We ran r2SCAN+rVV10 on the (0001) surface of CeNi3 [P63/mmc] (no spin) and found that its E_vac − E_F is 3.50 eV.

We ran r²SCAN on a (100)-oriented LuScAs2 surface [#141] and found that its E_vac − E_F is 4.13 eV.

When the (10-11) surface of CaRh3Zn2 [P6/mmm] is calculated with PBEsol, the E_vac − E_F is 4.35 eV.

When a (210)-oriented PtHgCd2 surface [#225] is calculated with r2SCAN+rVV10, the E_vac − E_F is 4.31 eV.

When a (0001)-oriented Pt2Te surface [#164] is calculated with r2SCAN+D4, the E_vac − E_F is 4.34 eV.

When a (110)-oriented ScNi3 surface [#26] is calculated with r²SCAN, the E_vac − E_F is 3.65 eV.

When a (010)-oriented VRu2Ir surface [#63] is calculated with r²SCAN, the E_vac − E_F is 4.77 eV.

We ran r²SCAN on a (10-1)-oriented Ir2GeSi surface [#14] and found that its E_vac − E_F is 4.79 eV.

When a (10-14)-oriented Ni5Ge3 surface [#166] (non-spin-polarized) is calculated with r²SCAN, the E_vac − E_F is 4.66 eV.

When a (21-31)-oriented VRu3Ir3 surface [#176] is calculated with r²SCAN, the E_vac − E_F is 5.02 eV.

We ran r²SCAN on the (010) surface of LiTiTa3N5 [Cmcm] and found that its E_vac − E_F is 3.69 eV.

We ran r²SCAN on the (021) surface of Hf2ZnN [Cmcm] and found that its E_vac − E_F is 3.90 eV.